Calculated properties

Task: estimate the r2SCAN+rVV10 result for Eu<sub>2</sub>PI (R-3m).
Answer: Drude plasma frequency 0.84 eV, rms band velocity at the Fermi level 1.52 ×10⁵ m/s, figure of merit ρ<sub>0λ</sub> 135 ×10⁻¹⁶ Ω m², minimum unscreened plasma frequency 0.67 eV, plasma frequency along the direction where it is highest 0.92 eV and product of resistivity and electron mean free path along the most favourable axis 116 ×10⁻¹⁶ Ω m²